Simulation summary

- SiO2(10-10) (α-quartz) hydroxylated with 7.6 vicinal silanols per nm², O atom (bonded to O and Si of the surface) of adsorbed atomic O, coverage 0.76 per nm²: PBEsol ΔSCF on r²SCAN+rVV10 geometries (remark: its lab check passed, but had no case like this; at best metastable, as a reacted form is lower; a bond of the surface opens; less sure, as electrons probably drifted into a level that the hole pulls down) O 1s core ionization energy (relative to the vacuum level of the surface with no adsorbate, calibrated using one experimental peak) 539.16 eV, XPS chemical shift of O 1s from the substrate component 1.08 eV